fluorite calcium fluoride, Ni interstitial defect (Niᵢ) by HSE06 hybrid DFT (remark: a lower state may be missing; this method missed its lab check on levels) => emission bandwidth at 300 K for electron capture by a center of charge +2 0.88 eV